First-principles data

With DFT (r2SCAN), we obtain for Al₅La₃ in Cmcm a volume of 26.2 Å³ per atom.

With r2SCAN+rVV10, we obtain for LiPaS₃ in C2/m a volume of 24.2 Å³ per atom.

With DFT (r2SCAN), we obtain for Cl₃Na₅O₂Rb₂ in I4/mmm a volume of 22.1 Å³ per atom.

With DFT (r2SCAN), we obtain for Ga₄Mg₄Zn₃ in P2/m a volume of 17.8 Å³ per atom.